First-principles data

GGA-PBE gives a sheet of NbSSe a lattice parameter along the a axis of 3.407 Å, a mean NN distance of 2.523 Å, a thickness between the outermost atoms of 3.231 Å, a shortest Se nearest-neighbour distance of 2.620 Å and a longest Se bond length in the first coordination shell of 2.620 Å.
GGA-PBE predicts that GaAlNAs [Pmm2, orthorhombic] has a volume of 16.6 Å³ per atom.